First-principles data

4H-SiC in P63mc, Be on Si's site next to P on C's site, 4H polytype, charge 0, spin 1/2, on the hexagonal site of Si and the quasi-cubic site of C, about C1 symmetry, nucleus: P with 1 Be at 2.12 Å and 3 Si at 2.16 to 2.17 Å, part of the defect and with the most spin / PBEsol on HSE06 geometries / net spin on the atom (in its Voronoi cell): 0.182 electrons
aluminum nitride, point defect Os_{Al}, charge -2, spin 3/2, about C3v symmetry, nucleus: Os with 4 N at 2.10 to 2.21 Å, part of the defect and with the most spin / HSE / net spin on the atom (in its Voronoi cell): 1.983 electrons / net s spin on the atom (in its PAW sphere): 0.158 electrons / net p spin on the atom (in its PAW sphere): 0.042 electrons / net d spin on the atom (in its PAW sphere): 1.572 electrons / net f spin on the atom (in its PAW sphere): -0.001 electrons
gallium arsenide, (Ga_{As} + Ga_{As}) complex, charge 0, spin 1, about Cs symmetry, nucleus: Ga with 4 Ga at 2.40 to 2.57 Å, part of the defect and with the most spin, mean of 2 alike / PBEsol on HSE06 geometries (remark: the ground state is unsure; not a gapped ground state in this method) / net spin on the atom (in its Voronoi cell): 0.197 electrons
anatase (titanium dioxide), point defect Mn_{Ti}, charge 0, spin 3/2, about D2d symmetry, nucleus: Ti with 6 O at 1.91 to 1.99 Å, 3.02 Å from the atom with the most spin, mean of 4 alike / DD-PBE0 on HSE06 geometries / net spin on the atom (in its Voronoi cell): 0.008 electrons
monoclinic hafnia, point defect Hg_{Hf}, charge -3, spin 1/2, about C1 symmetry, nucleus: Hf with 7 O at 2.06 to 2.21 Å, 3.89 Å from the atom with the most spin / HSE (remark: this charge is never the stable one) / net spin on the atom (in its Voronoi cell): 0.011 electrons / net d spin on the atom (in its PAW sphere): 0.010 electrons
HZO in #7, (Si_{Hf} + Sr_{Hf}) complex, polar orthorhombic phase, Hf and Zr in alternate (001) planes, charge -1, spin 1/2, about C1 symmetry, nucleus: Sr with 8 O at 2.35 to 2.93 Å, part of the defect, 4.54 Å from the atom with the most spin / PBEsol on HSE06 geometries (remark: this charge is never the stable one) / net spin on the atom (in its Voronoi cell): 0.006 electrons
silicon, (Au_{Si} + Cr_{i}) complex, charge 0, spin 3/2, about C3v symmetry, nucleus: Si with 4 Si at 2.32 to 2.42 Å and 1 Cr at 2.51 Å, 2.51 Å from the atom with the most spin, mean of 3 alike / PBEsol on HSE06 geometries (remark: may be spin-contaminated; sensitive to the k-mesh) / net spin on the atom (in its Voronoi cell): 0.092 electrons
hexagonal lanthana in #164, (Si_{La} + Y_{La}) complex, charge 0, spin 1/2, about Cs symmetry, nucleus: Si with 4 O at 1.64 to 1.68 Å, 1 Y at 3.19 Å and 2 La at 3.24 Å, part of the defect, 3.19 Å from the atom with the most spin / HSE (remark: this charge is never the stable one) / net spin on the atom (in its Voronoi cell): 0.004 electrons / net s spin on the atom (in its PAW sphere): 0.002 electrons / net p spin on the atom (in its PAW sphere): 0.001 electrons / net d spin on the atom (in its PAW sphere): 0.001 electrons
cubic Y2O3 in Ia-3, Ca on Y's site next to F on O's site, charge -1, spin 1/2, on the Y site with 6 O at a mean 2.28 Å, about C1 symmetry, nucleus: Y with 6 O at 2.27 to 2.34 Å, 3.83 Å from the atom with the most spin / HSE / net spin on the atom (in its Voronoi cell): 0.115 electrons / net s spin on the atom (in its PAW sphere): 0.006 electrons / net p spin on the atom (in its PAW sphere): 0.012 electrons / net d spin on the atom (in its PAW sphere): 0.059 electrons / net f spin on the atom (in its PAW sphere): 0.002 electrons
monoclinic ZrO2 in P21/c, F on O's site next to Sc on Zr's site, charge +1, spin 1/2, on the O site with 3 Zr at a mean 2.09 Å, about C1 symmetry, nucleus: F with 2 Zr at 2.18 to 2.29 Å and 1 Sc at 2.19 Å, part of the defect, 2.79 Å from the atom with the most spin / HSE / net spin on the atom (in its Voronoi cell): 0.007 electrons / net p spin on the atom (in its PAW sphere): 0.006 electrons
MgO in Fm-3m, Hf on Mg's site, charge +1, spin 1/2, about D4h symmetry, nucleus: Hf with 6 O at 2.08 to 2.17 Å, part of the defect and with the most spin / r2SCAN on HSE06 geometries / net spin on the atom (in its Voronoi cell): 0.641 electrons
gallium nitride, (Si_{Ga} + N_{i}) complex, charge +1, spin 1/2, about Cs symmetry, nucleus: Si with 4 N at 1.69 to 1.78 Å, part of the defect, 2.61 Å from the atom with the most spin / HSE / net spin on the atom (in its Voronoi cell): 0.031 electrons / net s spin on the atom (in its PAW sphere): 0.012 electrons / net p spin on the atom (in its PAW sphere): 0.022 electrons / net d spin on the atom (in its PAW sphere): 0.006 electrons